compound & space group & functional & result \\
\hline
MoS$_{3}$Cl & C2 & r²SCAN+D4 & formation energy -0.58 eV per atom \\
SrAgBi & P4/nmm & r²SCAN+rVV10 & energy above competing phases 34 meV/atom; states at Fermi level 0.04 per eV per atom \\